Calculated properties

At the r2SCAN+rVV10 level, the (171) surface of K<sub>2</sub>Ag(HF<sub>2</sub>)I<sub>2</sub> [No. 20] shows an E<sub>surf</sub> of 0.31 J/m².
At the r²SCAN level, KTaB<sub>2</sub>O<sub>6</sub> [No. 36] shows a Wulff-averaged surface energy of 0.30 J/m², a fractional area of the dominant set of symmetry-equivalent faces on the Wulff polyhedron of 72 % and a degree of flatness of the equilibrium particle shape of 4.59.
At the HSE06, as a correction to r2SCAN level, the (001) surface of Cs2Cu2TiGeO6 [P21/m] shows a HSE06 depth of the valence band maximum below the vacuum level of 2.78 eV and a HSE06 electron affinity of 0.41 eV.
According to HSE06, Ba2Pt3O8 [R-3m] has a theoretical band-gap energy of 1.96 eV.
According to TDDFT on the F centre (PBE0, in an embedded cluster), villiaumite (sodium fluoride) has an average TD-DFT excitation energy of the F-center absorption band of 4.31 eV, a lowest F-center absorption energy (TDDFT) of 4.31 eV and a F-centre absorption band splitting by time-dependent density functional theory of 0.00 eV.
At the r²SCAN level, the (100) surface of SrAl<sub>2</sub>Te<sub>4</sub> [No. 97] shows an E<sub>surf</sub> of 0.19 J/m².
At the r2SCAN+rVV10 level, ordered Mg<sub>0.25</sub>Hg<sub>0.5</sub>Zn<sub>0.25</sub>S [No. 121] shows a calculated density of 5.56 g/cm³, an energy relative to the most stable decomposition products of 48 meV per atom and a cohesive energy E<sub>c</sub> of 2.90 eV per atom.
At the r2SCAN+rVV10 level, NaLa3Ga4 [Pmmn] shows a K<sub>0</sub> of 36 GPa.